crystal; case; method; remark; result
clean copper (111) surface; "reaction [I]* + Hf(NMe2)4 → NMe2* + [I]Hf(NMe2)3 (Hf(NMe2)4 = tetrakis(dimethylamido)hafnium) at a full inhibitor layer of iodoethane (bound by EtI → C2H5* + I*; 2.7 per nm²), less one molecule per cell,, 1.48 nm² surface unit cell"; rev-vdW-DF2//r2SCAN+rVV10; not checked against measurements; "transition-state energy referenced to the reactants at infinite separation 0.33 eV; activation energy from the adsorbed state 1.24 eV; ΔEr for forming the adsorbed products from the non-interacting reactants -0.08 eV; ΔE_rxn (separated reactants → separated products) 0.64 eV"
amorphous SiO2 with 4.1 OH per nm²; "reaction [C11H19O2]* + Ru(EtCp)2 → EtCp* + [C11H19O2]Ru(EtCp) (Ru(EtCp)2 = bis(ethylcyclopentadienyl)ruthenium) at a full inhibitor layer of 2,2,6,6-tetramethyl-3,5-heptanedione (enol) (bound by Hthd + OH* → C11H19O2* + H2O; 1.4 per nm²), 1.45 nm² cell"; HSE06-D3(BJ)//r2SCAN+rVV10; "not checked against measurements; a structure isn't fully relaxed; from a constrained structure, not a true saddle; one patch of a glass that a learned potential made; the reference layer relaxed to a lower form; the slab has a lower form"; "transition-state energy referenced to the reactants at infinite separation 7.79 eV; activation energy from the adsorbed state 8.69 eV"
amorphous Si3N4, surface groups: 4.3 NH2/nm² + 4.3 NH/nm²; "reaction N-H* + HfCl4 → N-HfCl3* + HCl at a full inhibitor layer of butylamine (bound by BuNH2 → C4H11N*; 1.7 per nm²), less one molecule per cell,, 1.16 nm² surface unit cell"; optB88-vdW//r2SCAN+rVV10; "not checked against measurements; from a constrained structure, not a true saddle; its edge-sharing tetrahedra may be unusually reactive; one patch of a glass that a learned potential made; the products lie above the transition state; the slab has a lower form"; "transition-state energy referenced to the reactants at infinite separation -1.64 eV; increase in TS energy caused by the inhibitor, relative to the uninhibited surface, each at its best site -0.41 eV"
a-Al2O3 with an OH site density of 7.2 sites/nm²; "reaction O-H* + Mo(NMe2)4 → O-Mo(NMe2)3* + HNMe2 (Mo(NMe2)4 = tetrakis(dimethylamido)molybdenum) at a full inhibitor layer of bis(dimethylamino)dimethylsilane (bound by SiMe2(NMe2)2 + H* → SiC4H12N* + C2H7N; 1.8 per nm²), 1.11 nm² surface unit cell"; r2SCAN+rVV10; "not checked against measurements; from a constrained structure, not a true saddle; one patch of a glass that a learned potential made; the slab has a lower form"; "transition-state energy referenced to the reactants at infinite separation 0.29 eV; activation energy from the adsorbed state 0.91 eV; increase in TS energy caused by the inhibitor, relative to the uninhibited surface, each at its best site 1.44 eV"
clean ruthenium (0001) surface; "reaction Hf(OtBu)4 → Hf(OtBu)3* + OtBu* (Hf(OtBu)4 = tetrakis(tert-butoxo)hafnium) at a full inhibitor layer of pyridine (bound by pyridine → pyridine*; 2.5 per nm²), 1.57 nm² surface unit cell"; rev-vdW-DF2//r2SCAN+rVV10; "not checked against measurements; the inhibitors move aside, over an unknown barrier"; "transition-state energy referenced to the reactants at infinite separation 1.32 eV; activation energy from the adsorbed state 2.29 eV; increase in TS energy caused by the inhibitor, relative to the uninhibited surface, each at its best site 2.98 eV; ΔEr for forming the adsorbed products from the non-interacting reactants 0.54 eV"
amorphous HfO2 with 6.7 OH per nm²; "reaction O-H* + Hf(NMe2)4 → O-Hf(NMe2)3* + HNMe2 (Hf(NMe2)4 = tetrakis(dimethylamido)hafnium) at a full inhibitor layer of pivalic acid (bound by tBuCOOH + OH* → C5H9O2* + H2O; 3.3 per nm²), less one molecule per cell,, 1.19 nm² cell"; optB88-vdW//r2SCAN+rVV10; "not checked against measurements; one patch of a glass that a learned potential made"; "transition-state energy referenced to the reactants at infinite separation -0.50 eV; activation energy from the adsorbed state 0.85 eV; increase in TS energy caused by the inhibitor, relative to the uninhibited surface, each at its best site 1.51 eV; ΔEr for forming the adsorbed products from the non-interacting reactants -0.88 eV; ΔE_rxn (separated reactants → separated products) -1.03 eV"
clean tungsten (110) surface; "reaction Hf(MeCp)2Me(OMe) → C14H19HfO* + H* (by C-H scission; Hf(MeCp)2Me(OMe) = methoxo(methyl)bis(methylcyclopentadienyl)hafnium) at a full inhibitor layer of aniline (bound by aniline → C6H6N* + ½ H2; 2.0 per nm²), 1.48 nm² surface unit cell"; optB88-vdW//r2SCAN+rVV10; not checked against measurements; "transition-state energy referenced to the reactants at infinite separation -0.30 eV; activation energy from the adsorbed state 0.90 eV; increase in TS energy caused by the inhibitor, relative to the uninhibited surface, each at its best site 1.94 eV; ΔEr for forming the adsorbed products from the non-interacting reactants -0.93 eV"
hydroxylated (-111) surface of monoclinic ZrO2, with 4.5 bridging OH groups per nm²; "reaction O-H* + MoCl5 → O-MoCl4* + HCl at a full inhibitor layer of butanethiol (bound by BuSH + OH* → C4H9S* + H2O; 3.0 per nm²), less one molecule per cell,, 1.33 nm² surface unit cell"; HSE06-D3(BJ)//r2SCAN+rVV10; "not checked against measurements; from a constrained structure, not a true saddle; the true top may be higher"; "transition-state energy referenced to the reactants at infinite separation -1.03 eV; activation energy from the adsorbed state 1.55 eV; increase in TS energy caused by the inhibitor, relative to the uninhibited surface, each at its best site 1.41 eV"
clean (100) surface of TiN; "reaction [C2H3O2]* + Hf(NMe2)4 → NMe2* + [C2H3O2]Hf(NMe2)3* (Hf(NMe2)4 = tetrakis(dimethylamido)hafnium) at a full inhibitor layer of acetic acid (bound by AcOH → C2H3O2* + ½ H2; 5.6 per nm²), less one molecule per cell,, 1.78 nm² surface unit cell"; optB88-vdW//r2SCAN+rVV10; not checked against measurements; "transition-state energy referenced to the reactants at infinite separation -0.31 eV; ΔEr for forming the adsorbed products from the non-interacting reactants -0.56 eV"